At the PBEsol on HSE06 geometries level, a substitutional Ge impurity at the Zr site in monoclinic ZrO2 in P21/c, no. 14 (charge -1, spin 1/2, about C1 symmetry, nucleus: Ge with 3 O at 1.84 to 1.87 Å, part of the defect and with the most spin) (remark: this charge is never the stable one) shows a ⁷³Ge quadrupolar coupling constant of 24.1 MHz and a spin-up minus spin-down electron count in the atom's Voronoi cell of 0.427 electrons.
According to ωB97M-V//ωB97X-D3(BJ), the gas-phase ion-pair formation e⁻ + BH2(NHtBu) → BH(NHtBu)⁺ + H⁻ + e⁻ (remark: not checked against measurements) has a minimum energy thermochemically required for the reaction at 0 K of 9.85 eV.
According to PBEsol + Boltzmann transport with a constant mean free path, V3Co in Pm-3n (r2SCAN structure) (remark: the same calculation in r2SCAN missed its lab check) has a low-field ordinary Hall constant at 295 K (positive if hole-like) of 0.422 ×10⁻¹⁰ m³/C.
At the r²SCAN level, vacancy-mediated migration of W in Ru in P63/mmc, no. 194 (on Ru's site, paired with a vacancy of Ru) shows a tungsten Bader net charge in the minimum-energy state of 0.89 e, a local magnetic moment on W in the most stable configuration of 0.0 μB, a ground-state relaxation volume of -2.1 Å3 and a minimum W-Ru distance in the ground state of 2.63 Å.
According to CCSD(T)//ωB97X-D3(BJ), the gas-phase dissociative ionization e⁻ + Mo(O)Me → MoMe⁺ + O + 2 e⁻ (remark: not checked against measurements; a large triples correction) has a minimum energy thermochemically required for the reaction at 0 K of 13.52 eV.
At the PBEsol on HSE06 geometries level, a substitutional Fe impurity at the Si site in Si2N2O in Cmc21, no. 36 (charge -2, spin 2, about C1 symmetry, nucleus: Si with 1 O at 1.64 Å and 3 N at 1.64 to 1.75 Å, 3.04 Å from the atom with the most spin) shows a spin-up minus spin-down electron count in the atom's Voronoi cell of 0.008 electrons.
According to RPBE//r2SCAN+rVV10, the removal of one surface atom as ZnF2(g) on initially bare amorphous InGaZnO4, after replacing 7.7 O per nm² by 2 F each (1.16 nm² cell) (remark: not checked against measurements; a rebuilt layer, which a real surface needn't reach; an upper bound; one patch of a glass that a learned potential made) has a lowest removal energy found among the sites, with any ligands supplied by the surface of 1.72 eV.
At the r²SCAN level, decohesion between adjacent (100) planes in Rh in Fm-3m, no. 225 (cut between atomic planes 1.90 Å apart) shows a cohesive stress at a rigid separation of 1.05 Å of 27.6 GPa, a cohesive stress at a rigid separation of 1.4 Å of 19.7 GPa, a cohesive stress at a rigid separation of 1.9 Å of 11.0 GPa, a cohesive stress at a rigid separation of 2.6 Å of 4.16 GPa and a cohesive stress at a rigid separation of 3.6 Å of 0.92 GPa.
According to transition-state theory on rev-vdW-DF2//r2SCAN+rVV10, the reaction O-H* + MoCl5 → O-MoCl4* + HCl at a full inhibitor layer of 3-hexyne (bound by hexyne + H* → C6H11*; 2.7 per nm²), less one molecule per cell, on amorphous MoO3 with 4.1 OH per nm² (a model of molybdenum's native oxide) (1.46 nm² cell, gas at 10 Pa) (remark: not checked against measurements; from a constrained structure, not a true saddle; one patch of a glass that a learned potential made; the constraint may raise the top; the products lie above the transition state; with estimated vibrations) has a log10 of the net rate per site in s⁻¹ at 250 °C, ignoring competing reactions of 1.2, a log10 of the net rate per site in s⁻¹ at 400 °C, ignoring competing reactions of 1.2 and a log10 of the net rate per site in s⁻¹ at 550 °C, ignoring competing reactions of 1.0.
At the LAK on r2SCAN geometries level, an H atom (of a hydroxyl; nearest O at 0.987 and 1.71 Å; its O has Ga at 1.89 Å (which has 5 O), Ga at 1.94 Å (5 O)) at an O vacancy holding two H (charge +2; as one H on metal and a hydroxyl; the missing O was bonded to 1 Ga and 3 Zn; nearest metals Ga at 1.7 Å, Zn at 2.1 Å, Zn at 2.2 Å, Zn at 2.7 Å and Ga at 3.0 Å) in amorphous indium gallium zinc oxide with an atomic ratio of In:Ga:Zn = 1:3:2 (remark: such values missed their lab check, which had only other elements; a learned potential made the glass; includes a lasting rearrangement of the glass) shows a C_Q (e²qQ/h) of ²H of 0.222 MHz and an asymmetry ηQ of the quadrupole coupling tensor of 0.10.
At the DD-RSH-CAM level, substitutional As in trigonal Te in P3121, no. 152 (remark: this method missed its lab check) shows a most positive stable charge of 0.00 e and a minimum stable charge state of -1 e.
According to r²SCAN, oxygen vacancy in amorphous Ga–Zn–O (Ga:Zn = 5:1) (remark: a learned potential made the glass; not checked against measurements; only 4 of 32 sites gave a value; in r2SCAN it would probably ionise first at some sites) has a standard deviation over sites of the lowest single-hop barrier (charge 0, the O about it rearrange, while its electrons stay on the same two metals) of 0.60 eV.
According to PBEsol on HSE06 geometries, interstitial H (charge +1; 0.8 Å into the amorphous SiO2 from the interface at the C face (000-1) of 4H-SiC; nearest its centre are H at 0.0 Å, O at 1.0 Å and O at 1.5 Å) in a stack of 4H-SiC with a nitrided SiO2 dielectric on its polar faces (remark: atoms' shifts narrowly missed their lab check; one small model of the interface) has an initial-state shift in the 1s binding energy of one oxygen atom caused by the defect centered 1.0 Å away of 2.74 eV, an initial-state shift in the 1s binding energy of one oxygen atom caused by the defect centered 1.5 Å away of 1.51 eV, an initial-state shift in the 1s binding energy of one carbon atom caused by the defect centered 2.0 Å away of 0.87 eV, an initial-state shift in the 2p binding energy of one silicon atom caused by the defect centered 2.3 Å away of 1.30 eV, an initial-state shift in the 1s binding energy of one carbon atom caused by the defect centered 2.5 Å away of 0.72 eV and a defect-induced chemical shift of the silicon 2p binding energy (initial state, one atom, lower-valued of 2 environments at 2.6 Å from the defect centre) of 0.58 eV.
According to r2SCAN molecular dynamics, one impact of a neutral 4 eV Xe atom on bare Pt(111) (incident at 45° from the normal, on a line that passes 1.63 Å from Pt at the top and 1.95 Å from Pt at the top, slab at 0 K) (remark: one trajectory, not a mean) has a maximum xenon penetration past the outermost surface atom (negative if short of it) of -1.93 Å, a minimum projectile–Pt distance along the trajectory of 2.44 Å and a max. recoil energy (target Pt atoms) of 0.30 eV.
At the r²SCAN level, a Si dangling bond (backed by three O) with added F near the interface of nitrided SiO2 on Si(001) (5.9 Å into the amorphous SiO2 from interface 1) (remark: one site in one model; the site was built around H, so may be tight; a lower structure may be missing; not checked against measurements) shows an energy released on binding a free F atom, with the defect in charge state 0 both before and after of 6.81 eV, a binding energy referenced to a single F atom in vacuum (p-type limit with EF at the Si VBM, positive for exothermic binding) of 6.81 eV, an energy required to remove F as a free atom with EF at the center of the Si bandgap of 6.81 eV and a BE relative to gas-phase atomic F (EC − EF = 0 in Si, positive = favorable binding) of 6.81 eV.
According to rev-vdW-DF2//r2SCAN+rVV10, GaMe3 adsorbed on hydroxylated wurtzite ZnO(10-10), with 3.0 terminal OH, 3.0 bridging OH and 3.0 H2O per nm² (coverage 0.75 per nm², intact) (remark: not checked against measurements; a bond of the surface opens) has a binding energy to the surface (negative if bound) of -0.81 eV.
At the r2SCAN+rVV10 level, a neutral Ga atom on Si's site in SiC (4H polytype, (0001) face, H-covered) (0.98 nm² cell) shows a mean length of the Ga atom's bonds to the host (in the top atomic layer) of 2.04 Å and a mean length of the Ga atom's bonds to the host (in the top atomic layer, without that site's H) of 2.42 Å.
According to r2SCAN+rVV10, cation–anion codoped Pca2₁ HfO2 (Sc on 3.12% of cation sites, F on 1.56% of anion sites) (stress-free, one quasi-random Hf31ScO63F cell) has a mean BEC of Sc of 3.95 e, a mean BEC of Hf of 5.19 e, a mean BEC of O of -2.59 e and a mean BEC of F of -1.54 e.
According to transition-state theory on r2SCAN+rVV10, an isolated F atom on bare Si(100) with tilted surface dimers in p(2×2) order (remark: this method missed its lab check on barriers; may depend on the cell and k-mesh; the prefactor is assumed, and may be tenfold off) has a rate constant k_hop(25 °C) per path, easiest direction of 3.9e-20 s⁻¹, a rate constant k_hop(100 °C) per path, easiest direction of 1.5e-13 s⁻¹, a rate constant k_hop(250 °C) per path, easiest direction of 4.8e-06 s⁻¹ and a rate constant k_hop(400 °C) per path, easiest direction of 0.077 s⁻¹.
At the r2SCAN+rVV10 level, KNbO3 perovskite ((001) film at -1% biaxial strain, space group Cm) (remark: not checked against measurements; functionals give different space groups) shows an ECN of Nb of 5.4, a max. Nb displacement from ideal site of 0.18 Å and a max. O displacement from ideal site of 0.01 Å.
According to ωB97M-V/SMD//B3LYP-D4, the first transition state in the aqueous oxidation of the Si-Si bond of Si(OH)3-SiH2BH3⁻ (a cluster model of boron-doped silicon) by H2O2 (3 further explicit waters, etchant at 1 mol/L, multistep oxidation; at this point: Si-O forms and 2 H transfers) has a Si-Si WBO (bond to leaving group) of 0.87, an intrinsic atomic orbital partial charge on the central silicon atom of 1.48 e, a leaving Si atom charge (IAO) of 0.21 e and a WBI(Si–O, forming) of 0.42.
According to HISS, the O-site N dopant in amorphous InGaZnO (In/Ga/Zn = 3/1/1) (at an O site originally bonded to Zn at 1.92 Å, In at 2.06 Å, In at 2.08 Å, Fermi level at the conduction band minimum, against ½N2 and ½O2) (remark: a learned potential made the glass; not checked against measurements, and a related check on crystals missed; one site in one model) has an E_form, charge state +1 of 5.87 eV and an E_form, charge state -1 of 3.86 eV.
According to transition-state theory on optB88-vdW//r2SCAN+rVV10, the reaction O-H* + SiMe3(NEt2) → O-SiMe3* + HNEt2 (SiMe3(NEt2) = (diethylamino)trimethylsilane) on a-SiO2 (4.1 OH/nm²) (1.45 nm² cell, gas at 10 Pa) (remark: r2SCAN+rVV10 missed its lab check on sticking probabilities; one patch of a glass that a learned potential made; the adsorbed and transition states count from slightly different forms of the surface; the reference surface relaxed to a lower form; the slab has a lower form) has a log10 of the net rate per site in s⁻¹ at 150 °C, ignoring competing reactions of 4.3, a log10 of the net rate per site in s⁻¹ at 250 °C, ignoring competing reactions of 3.9, a log10 of the net rate per site in s⁻¹ at 350 °C, ignoring competing reactions of 3.0 and a log10 of the net rate per site in s⁻¹ at 450 °C, ignoring competing reactions of 2.2.
According to B2GP-PLYP-D3(BJ)//ωB97X-D3(BJ), the gas-phase dissociative ionization e⁻ + Cu(acac)(SMe2) → Cu(acac) + Me2S⁺ + 2 e⁻ (acac: acetylacetonato) (remark: not checked against measurements) has a minimum energy thermochemically required for the reaction at 0 K of 9.90 eV.
According to r2SCAN + Landauer transport, C at the Σ7(321)[-111] symmetric tilt GB in fcc Ir (interstitial, 1.21 solute atoms per nm²) (remark: this method missed its lab check on pure metals' clean boundaries; may not be converged) has an added area-specific resistance vs. the undoped boundary of -0.063 fΩ m², an area-normalized resistance of 0.692 fΩ m², a mean reflection coefficient for electrons of 58.1 % and a Landauer conductance divided by cross-sectional area of 0.8389 ×10¹⁵ S/m².
According to DFT-LDA, a 5-layer stack of MoS2 in AbA BcB AbA CaC AbA stacking (sites lettered from the bottom, anions in capitals) (remark: not checked against measurements) has a vdW gap d_vdW between layers 1 and 2 from the bottom (atomic plane to atomic plane) of 2.889 Å, a vdW gap d_vdW between layers 2 and 3 from the bottom (atomic plane to atomic plane) of 2.898 Å, a vdW gap d_vdW between layers 3 and 4 from the bottom (atomic plane to atomic plane) of 2.900 Å and a vdW gap d_vdW between layers 4 and 5 from the bottom (atomic plane to atomic plane) of 2.891 Å.
According to harmonic transition-state theory on RPBE//rev-vdW-DF2, the loss of one H atom from adsorbed CHNH to the W(110) surface, leaving HCN* and H* has a log10 kf(200 °C) in s⁻¹ of 4.0, a log10 kf(300 °C) in s⁻¹ of 5.6, a log10 kf(400 °C) in s⁻¹ of 6.7 and a log10(k_rev/s⁻¹) at 300 °C, per site at unit coverages of -2.2.
At the ωB97M-V/SMD//B3LYP-D4 level, the breaking of the In-O bond in a cluster model of In2O3, In(OH)2(H2O)-OIn(OH)2(H2O), on reaction with HBr in the aqueous phase (3 further explicit waters, etchant at 1 mol/L, its parts already together, a path on which the metal first binds the new group) (remark: this method missed its lab check; a structure keeps a stray imaginary mode; the metal has fewer neighbors than in many solids, so may react far more easily than its film; the metal may hold too few waters; ωB97M-V's barriers on metals are below measured ones; forms with a further bridge, which can be much lower, were left out) shows an in vacuo electronic energy contribution to the free energy of activation at 25 °C of 22.0 kJ mol⁻¹, a continuum solvation contribution to ΔG‡ at 25 °C of 9.2 kJ mol⁻¹, a vibrational zero-point term in the activation Gibbs energy at T = 25 °C of -0.2 kJ mol⁻¹, a thermal enthalpy part of the Gibbs energy barrier at 25 °C of -3.8 kJ mol⁻¹ and an entropy correction (-TΔS) to the Gibbs activation energy at 25 °C of 7.5 kJ mol⁻¹.
According to ωB97X-D3(BJ), the gas-phase ligand exchange MoOCl4 + AlH(CH3)2 → MoH(O)Cl3 + Al(CH3)2Cl has a length of the new aluminum–chlorine bond in the second reaction product of 2.11 Å, an Al-Cl Mayer BO (bond formed, product 2) of 1.14 and a Hirshfeld charge on Al in the second product of 0.58 e.
According to rev-vdW-DF2//r2SCAN+rVV10, the reaction O-H* + Hf(OtBu)4 → O-Hf(OtBu)3* + tBuOH (Hf(OtBu)4 = tetrakis(tert-butoxo)hafnium) at a full inhibitor layer of butylphosphonic acid (bound by BuPO3H2 + OH* → PC4H10O3* + H2O; 3.3 per nm²), less one molecule per cell, on amorphous HfO2 with 6.7 OH per nm² (1.19 nm² cell) (remark: not checked against measurements; a surface atom is drawn up, over an unknown barrier; an unconfirmed saddle; crowded by its periodic images; one patch of a glass that a learned potential made) has an activation barrier from the adsorbed state of 0.94 eV.
At the PBEsol on rescaled r2SCAN geometries level, a freestanding (100) thin film (t = 1.1 nm) of CoSi in P213, no. 198 (20 atomic layers, both faces Co/Si-terminated and cut 0.87 Å above the next Co/Si layer, with 5.2 H atoms/nm² adsorbed in an ordered layer on the top face) (remark: not checked against measurements) shows a hydrogen adsorption energy ΔE_ads per adatom (referenced to ½ H2, negative if favorable, without zero-point correction) of -0.29 eV.
At the rev-vdW-DF2 level, breakdown of CHCHCHCHC already adsorbed on N/Ti-terminated TiN(100) into CHCHCHC* and CH* shows a d(C–C) at the saddle point for the bond being cleaved of 2.19 Å, an abs(ν_imag) at the TS, rigid slab of 105 cm-1, a Q_ads^TS (Bader, net) of -0.64 e and a ΔZPE‡ (forward) of -0.06 eV.